DFT results

[r2SCAN+rVV10] ZrSeTe [P3̄m1, No. 164]: density of states within about 0.2 eV of the Fermi level = 0.221 states/eV per atom
[optB86b-vdW] HfTaW₄ [Cmmm, No. 65]: density of states within about 0.2 eV of the Fermi level = 0.613 states/eV per atom
[DFT-LDA] Cr3Si-type Ti₃Pt, at a pressure of 4.5 GPa: density of states within about 0.2 eV of the Fermi level = 1.148 states/eV per atom
[r2SCAN meta-GGA] CuNb₂S₅O [P1, No. 1], uniaxial strain ∥ [010]: +4.5%: density of states within about 0.2 eV of the Fermi level = 0.303 states/eV per atom, energy relative to the unstrained cell = 6.793 meV/atom, uniaxial stress, positive in tension = 2.243 GPa
[vdW-DF2] Sr₂TiNbO₆ [I4/m, No. 87]: density of states within about 0.2 eV of the Fermi level = 0.229 states/eV per atom
[HSE06 hybrid DFT] inverse perovskite Ce₃InN: density of states within about 0.2 eV of the Fermi level = 0.352 states/eV per atom, spin polarisation near the Fermi level = -0.90 %, largest spin moment on one atom = 0.963 μB
[OFR2] Ti₃N₂ [R3̄m, No. 166], using the Hf₃N₂ cell parameters: density of states within about 0.2 eV of the Fermi level = 0.574 states/eV per atom
[rVV10+SOC] Ni₅SbTe₂ [I4/mmm, No. 139]: density of states within about 0.2 eV of the Fermi level = 0.782 states/eV per atom
[HISS] TiRu₃ [P6₃/mmc, No. 194], using the MoRu₃ cell parameters (remark: doubtful): density of states within about 0.2 eV of the Fermi level = 0.960 states/eV per atom
[r2SCAN+SOC] LaV2Si2C [P4/mmm]: density of states within about 0.2 eV of the Fermi level = 0.581 states/eV per atom
[MS-PBEl] A15 Nb₃Si, [110] axis strained by +1%, remaining dimensions unchanged: density of states within about 0.2 eV of the Fermi level = 1.316 states/eV per atom, energy relative to the unstrained cell = 1.248 meV/atom, uniaxial stress, positive in tension = 2.803 GPa
[SCAN] TaSiC₂ [P6₃mc, No. 186]: density of states within about 0.2 eV of the Fermi level = 0.333 states/eV per atom
[rVV10] Ti₃Ru [P4/mmm, No. 123]: density of states within about 0.2 eV of the Fermi level = 1.350 states/eV per atom, mean Fermi velocity = 2.756 10⁵ m/s, energy relative to the Immm structure = 40.29 meV/atom
[HISS+SOC] WPt2Cu [P4/mmm], +0.75% biaxial strain in the (100) plane: density of states within about 0.2 eV of the Fermi level = 0.285 states/eV per atom, mean Fermi velocity = 7.356 10⁵ m/s, energy relative to the unstrained cell = 2.489 meV/atom, mean in-plane stress, positive in tension = 3.575 GPa
[optB86b-vdW] hcp elemental cadmium [P6₃/mmc, No. 194], at a pressure of 1.5 GPa: density of states within about 0.2 eV of the Fermi level = 0.244 states/eV per atom, mean Fermi velocity = 13.19 10⁵ m/s, Drude plasma energy (mean over directions) = 7.953 eV, Drude plasma energy (in the basal plane) = 7.642 eV, Drude plasma energy (along c) = 8.540 eV, resistivity times mean free path, ρλ (mean over directions) = 12.11 10⁻¹⁶ Ω m²
[DFT-LDA] WMo₂ [P4/nmm, No. 129], using the TaMo₂ cell parameters: density of states within about 0.2 eV of the Fermi level = 0.597 states/eV per atom
[EV93] TiCr₂ [Fd3̄m, No. 227], uniaxial strain ∥ [111]: +1%: density of states within about 0.2 eV of the Fermi level = 0.523 states/eV per atom
[DFT-LDA] HfRhPdSn [F-43m]: density of states within about 0.2 eV of the Fermi level = 0.577 states/eV per atom, mean Fermi velocity = 3.963 10⁵ m/s
[DFT (PBEsol)] YZrC₂ [P4/mmm, No. 123], using the YZrN₂ cell parameters: density of states within about 0.2 eV of the Fermi level = 0.380 states/eV per atom, mean Fermi velocity = 6.758 10⁵ m/s, Drude plasma energy (mean over directions) = 6.099 eV, Drude plasma energy (in the basal plane) = 6.145 eV, Drude plasma energy (along c) = 6.006 eV, resistivity times mean free path, ρλ (mean over directions) = 9.354 10⁻¹⁶ Ω m²
[DFT-LDA] NbCr2C2 [R-3m], +1.5% uniaxial strain along [1-100]: density of states within about 0.2 eV of the Fermi level = 0.876 states/eV per atom, energy relative to the unstrained cell = 2.881 meV/atom, uniaxial stress, positive in tension = 5.774 GPa
[HSE12] SrMgGa₃ [I4̄m2, No. 119], using the SrMgAl₃ cell parameters: density of states within about 0.2 eV of the Fermi level = 0.210 states/eV per atom
[DFT (PBEsol)] Ti4In2CO [P-3m1]: density of states within about 0.2 eV of the Fermi level = 0.559 states/eV per atom, shear modulus (Hill average) = 87.04 GPa, Young's modulus (Hill average) = 216.8 GPa, elastic constant C11 = 250.5 GPa, elastic constant C12 = 70.70 GPa, elastic constant C13 = 97.18 GPa
[r2SCAN+SOC] TiRu7 [Cmm2]: density of states within about 0.2 eV of the Fermi level = 0.857 states/eV per atom
[r2SCAN meta-GGA] half-Heusler MgPtSn: density of states within about 0.2 eV of the Fermi level = 0.411 states/eV per atom, mean Fermi velocity = 10.03 10⁵ m/s, Drude plasma energy (mean over directions) = 7.357 eV, resistivity times mean free path, ρλ (mean over directions) = 9.488 10⁻¹⁶ Ω m²